Computed values

TM predicts that MgAg2Sn (P4/mmm) has an electronic density of states near the Fermi level (within about 0.4 eV) of 0.299 states/eV per atom.
r²SCAN predicts that Ti2MoFe (P4/mmm, tetragonal) has an electronic density of states near the Fermi level (within about 0.2 eV) of 0.777 states/eV per atom, an average electron speed at the Fermi level of 4.577 10⁵ m/s, a VRH shear modulus G of 65.73 GPa, an isotropic Young's modulus in the Voigt–Reuss–Hill (VRH) scheme of 176.8 GPa, an elastic stiffness coefficient c11 of 292.6 GPa and an elastic stiffness coefficient c12 of 159.6 GPa.
HSEsol predicts that a thin (110)-oriented layer of CaLaS2 (approx. thickness: 12 Å, orientation: {100} (parent cubic basis), substitution: Pb for outermost Ca) has a calculated bandgap energy of 0.00 eV.
r2SCAN+rVV10 gives a manganese atom occupying an iridium lattice site (next to 12 Ir) in RuIr7 (Fm-3m, cubic) (1/28 substitution) (remark: doubtful) a total spin moment m_s of the cell of 2.792 μ_B.
HSE06+D3 gives a sheet of TiPtSe4 (C2/m) (3 layers) a CBM depth below vacuum of 4.69 eV.
WC+SOC predicts that BaNi3Zn2 (P6/mmm) has an electronic density of states near the Fermi level (within about 0.4 eV) of 0.528 states/eV per atom.
r²SCAN gives Hf6Zr2Mn (P-62m) a unit-cell parameter a of 8.262 angstrom and a lattice constant c of 3.241 angstrom.
PET-OMat-S+D3(BJ) (machine-learned potential) predicts that a neutral vacant nitrogen site (site 2 of 2) in Al4N3P (Cmc2_1, orthorhombic) (48-atom supercell, elemental reference states) has a defect formation enthalpy ΔH_f of 4.67 eV.
r2SCAN+SOC gives La3PdGa3Ge2 (P-62m, hexagonal) an electronic density of states near the Fermi level (within about 0.2 eV) of 0.408 states/eV per atom.
PBEsol gives TiTa2NbC4 (I-4m2) an elastic stiffness coefficient c33 of 730.1 GPa, an elastic stiffness coefficient c44 of 191.3 GPa, a Poisson's ratio (Voigt–Reuss–Hill average) of 0.208, a longitudinal wave velocity of the polycrystalline aggregate of 7.699 km s⁻¹, a polycrystalline transverse sound velocity of 4.676 km s⁻¹ and a Debye temperature from elastic constants of 697.6 K.
HSE06 gives a gallium atom occupying an aluminum lattice site in CaCu2Al2 (I4/mmm, tetragonal) (1/10 substitution) an electronic density of states near the Fermi level (within about 0.4 eV) of 0.391 states/eV per atom.
PBEsol predicts that P substituting for Te in NaLiTe (Pnma) (1 in 8) has a unit-cell parameter a of 7.535 angstrom, a lattice constant b of 4.508 angstrom, a lattice constant c of 8.230 angstrom, an average distance from the dopant site to its 9 nearest neighbors of 2.879 angstrom and a relative change in mean atomic volume of -2.946 %.